First-principles data

We ran the RPA on formation and cohesion (on r2SCAN's orbitals) on ScTiNiSi2 (Pmmn) and found that its RPA atomization energy per atom is 5.05 eV atom⁻¹.
When cubic antiperovskite Ba3SnO is calculated with the RPA on formation and cohesion (on r2SCAN's orbitals), the RPA atomization energy per atom is 3.84 eV atom⁻¹.
When Ti4TaN6 (C2/m) is calculated with the RPA on formation and cohesion (on r2SCAN's orbitals), the RPA atomization energy per atom is 6.52 eV atom⁻¹.
When Ti3N2 (Immm) is calculated with the RPA on formation and cohesion (on r2SCAN's orbitals), the RPA atomization energy per atom is 6.18 eV atom⁻¹.
We ran the RPA on formation and cohesion (on r2SCAN's orbitals) on Zr2CdC (P6_3/mmc) and found that its RPA atomization energy per atom is 5.62 eV atom⁻¹.
We ran the RPA on formation and cohesion (on r2SCAN's orbitals) on Hg2GaSn (I-42d) and found that its RPA atomization energy per atom is 1.62 eV atom⁻¹.
When Ti2BiO (Cmmm) is calculated with the RPA on formation and cohesion (on r2SCAN's orbitals), the RPA atomization energy per atom is 4.89 eV atom⁻¹.